reactant complex of the gas-phase protolysis Ru(acac)2(CO)2 + HCl → Ru(acac)Cl(CO)2 + Hacac, singlet; Hacac: acetylacetone (enol), acac: acetylacetonate | ωB97X-D3(BJ) | H-O distance (bond that the reaction forms): 1.77 Å | H-O Mayer bond order (bond that the reaction forms): 0.04
reactant complex of the gas-phase protolysis Ir(acac)(CO)2 + (CH3)2NNH2 → Ir(CH3N(CH3)NH)(CO)2 + Hacac, singlet; Hacac: acetylacetone (enol), acac: acetylacetonate | ωB97X-D3(BJ) | H-O distance (bond that the reaction forms): 2.35 Å | H-O Mayer bond order (bond that the reaction forms): 0.00
reactant complex of the gas-phase addition Mo((CH3)3CN)2Cl2 + H2O → Mo((CH3)3CNH)((CH3)3CN)(OH)Cl2, S = 0 | ωB97X-D3(BJ) | H-O distance (bond that the reaction breaks): 0.97 Å | H-O Mayer bond order (bond that the reaction breaks): 0.94 | Mo-O distance (bond that the reaction forms): 2.32 Å | Mo-O Mayer bond order (bond that the reaction forms): 0.31 | H-N distance (bond that the reaction forms): 3.70 Å | H-N Mayer bond order (bond that the reaction forms): 0.00
gas-phase reaction MoCp2 + SiF(OH)(OSiH3)2 → MoH(OSiF(OSiH3)2)Cp2, second reactant: a molecular model of a silanol beside a fluoride; surface modeled: silica | ωB97X-D3(BJ) | H-O distance (broken bond, in the product): 2.46 Å | H-O Mayer bond order (broken bond, in the product): 0.00 | Mo-H distance (new bond in the product): 1.66 Å | Mo-H Mayer bond order (new bond in the product): 0.82 | Mo-O distance (new bond in the product): 2.08 Å | Mo-O Mayer bond order (new bond in the product): 0.58
transition state of the gas-phase protolysis MoO2(acac)2 + N2H4 → MoO2(NH2NH)(acac) + Hacac, singlet path; Hacac: acetylacetone (enol), acac: acetylacetonate | ωB97X-D3(BJ) | H-O distance (forming bond): 1.03 Å | H-O Mayer bond order (forming bond): 0.81